LiOsCl<sub>6</sub> [C2/m, #12], neutral lithium antisite on the osmium site, 32-atom cell, from the pure elements by r²SCAN+rVV10 (remark: doubtful) → E<sub>f</sub> 2.4 eV
Y<sub>2</sub>Rh<sub>3</sub>Si [R-3m, #166] by DFT (r2SCAN) → unit-cell parameter a 5.553 Å, c lattice constant 11.60 Å
La<sub>5</sub>Ti<sub>2</sub>O<sub>12</sub> [C2/m, #12], neutral titanium-site vacancy, 38-atom cell by DFT (r2SCAN) → average displacement of first-nearest-neighbor atoms away from the defect site 0.406 Å, displacement d<sub>max</sub> of the most displaced host atom 0.674 Å
AgGe<sub>2</sub>As<sub>3</sub> (010) surface [Cc, #9], 6.1 Å film by DFT-PBEsol → surface energy 0.6 J/m²
KRbSn<sub>2</sub>S<sub>2</sub>O [C2/m, #12] by DFT (r2SCAN) (remark: doubtful: the cell and its end members may not have kept one structure) → KRbSn<sub>2</sub>O<sub>3</sub>–KRbSn<sub>2</sub>S<sub>3</sub> mixing energy (R-3m endmembers as reference) -4.018 meV per atom
ordered Zr<sub>0.5</sub>Ti<sub>0.5</sub>Sb (001) surface [P2<sub>1</sub>, #4], 11.0 Å film by hybrid DFT (HSE06) → electron work function 4.0 eV
Mo<sub>4</sub>GaSe<sub>8</sub> [I-4m2, #119], tellurium substituting for selenium (3-fold site), 1 in 16 by r²SCAN+D3(BJ)-ATM (remark: doubtful: it includes the strain energy of another functional's geometry) → energy of substitution 0.8 eV
Ag<sub>2</sub>RhAu [Cmmm, #65] by DFT-PBEsol → N(E) within ~0.4 eV of E<sub>F</sub> 0.827 states/eV per atom, spin polarisation of the electronic states near the Fermi level -15.95 %, polycrystalline shear modulus in the Voigt-Reuss-Hill approximation 44.38 GPa, VRH Young's modulus 122.1 GPa, largest atomic spin magnetic moment 0.445 μB, Hill-averaged Poisson ratio 0.375
Sc<sub>3</sub>GaO (110) surface [Cmcm, #63], 12.7 Å film by DFT (LDA) → N(E) within ~0.2 eV of E<sub>F</sub> 0.887 states/eV per atom
LaCoBC [Cc, #9] by DFT-PBEsol → E<sub>f</sub> -0.3 eV atom⁻¹
tetragonal Ba<sub>2</sub>CaReO<sub>6</sub> (100) surface, 5.9 Å film by DFT (r2SCAN) → surface energy 1.0 J/m²
GeAl2O4 [Ama2], Cd substituting for Al, 1 in 12 by DFT-PBEsol → net magnetic moment of the simulation cell (spin only) 1 μB, largest atomic spin magnetic moment 0.186 μB
KLaTi<sub>2</sub>O<sub>6</sub> [C2/m, #12] by hybrid DFT (HSE06) → calculated width of the largest electronic gap close to E<sub>F</sub> 5.201 eV, calculated energy gap between occupied and unoccupied states 5.201 eV
CrMn<sub>2</sub>SbO<sub>6</sub> [P2<sub>1</sub>/c, #14], neutral manganese-site vacancy, 40-atom cell by DFT-PBEsol (remark: not the ground state) → net magnetic moment of the simulation cell (spin only) 45 μB, largest atomic spin magnetic moment 4.191 μB
AgBiSF<sub>2</sub> (110) surface [Cmcm, #63], 11.0 Å film by WC → electron affinity χ 3.3 eV
Cu<sub>2</sub>SiSe<sub>4</sub> (101) surface [I-42m, #121], 4.7 Å film by DFT (r2SCAN) → calculated bandgap 0.0 eV